First-principles data

Task: estimate the PBEsol on HSE06 geometries result for the Cr_In defect in c-In2O3 (charge +2, spin 1/2, on the In site with 6 O at a mean 2.19 Å, about C2 symmetry, nucleus: In with 5 O at 2.14 to 2.17 Å, 3.47 Å from the atom with the most spin, mean of 2 alike) (remark: the isotropic part lacks core polarization).
Answer: ¹¹⁵In isotropic hyperfine constant 36.4 MHz and anisotropic ¹¹⁵In hyperfine interaction constant b (A∥ = a + 2b) 0.97 MHz

Task: estimate the DD-PBE0 on HSE06 geometries result for the In_Sn–Nb_Sn center in rutile SnO2 (charge +1, spin 1/2, about Cs symmetry, nucleus: In with 6 O at 2.09 to 2.28 Å, part of the defect, 2.28 Å from the atom with the most spin) (remark: the isotropic part lacks core polarization).
Answer: ¹¹⁵In isotropic hyperfine constant -46.1 MHz and anisotropic ¹¹⁵In hyperfine interaction constant b (A∥ = a + 2b) -1.86 MHz